First-principles data

S at the Σ5 (310)[001] symmetric tilt grain boundary in fcc Cu, 1.24 solute atoms per nm² / RPBE (remark: the same calculation in r2SCAN missed its lab check) / lowest segregation energy E_seg,min with respect to the most stable solute site in bulk Cu (negative if bound) -0.85 eV